diffusion of the pair of substitutional Si and a vacancy on Rh sites along the Σ3 (111)[1-10] symmetric tilt grain boundary in CsCl-type RhAl / DFT (PBEsol) (remark: not checked against measurements) / segregation energy from the same defect in bulk RhAl (negative if bound) -2.83 eV